| Compound | Case | Theory | Remark | Shortest F-Cu contact [Å] | Q_Bader of solute F [e] | Voronoi volume of the F solute [Å³] |
|---|---|---|---|---|---|---|
| interstitial F atom at the asymmetric Σ75 interface joining (3 -4 0) and (2 -11 10) faces of fcc Cu grains, 52.2° misorientation | site ranked 21 of 62 from the most stable by a learned potential, 1.04 solute atoms per nm² | r²SCAN | the solute changed the boundary's structure; may depend on the cell's size | 2.06 | -0.78 | 11.0 |